An In atom (bonded to 4 O and 1 H; to 4 O without the defect; 2.16 Å from the defect) at an O vacancy holding one H (charge -1; as H on metal; the missing O was bonded to 2 In and 1 Ga; nearest metals In at 1.9 Å, In at 2.5 Å, Ga at 3.1 Å, Ga at 3.7 Å and Ga at 3.8 Å) in InGaZnO<sub>4</sub> in the amorphous state was studied in LAK on r²SCAN geometries (remark: such values missed their lab check, which had only other elements; a learned potential made the glass; it may ionize in a larger cell; metals trap two of the electrons, and in HSE06 such forms are almost never as stable as charge +1), where its ¹¹⁵In C_Q equals 304 MHz.